## Hf2ZrCr2N5 (R-3m, rhombohedral), N(i) (q = 0) defect, supercell size: 40 atoms, reference: pure elements
MACE-MPA-0 (machine-learned potential) results
defect formation energy: 1.37 eV

## CaZrFe4Si4 (P4/mmm, tetragonal), V(Si) (q = 0) defect (4-fold site), supercell size: 40 atoms, reference: pure elements
SevenNet-l3i5 (machine-learned potential) results
defect formation energy: 3.30 eV

## Pd4Au3Al (I4/mmm, tetragonal), Al(Au) (q = 0) defect (next to 4 Al and 8 Pd), supercell size: 32 atoms, reference: pure elements
r2SCAN+SOC results
remark: doubtful: it includes the strain energy of another functional's geometry
defect formation energy: -2.13 eV

## Ta2W3S9Se (R3m, rhombohedral), V(S) (q = 0) defect (site 5 of 9), supercell size: 45 atoms, reference: pure elements
HSE06 results
remark: doubtful: it includes the strain energy of another functional's geometry
defect formation energy: 2.57 eV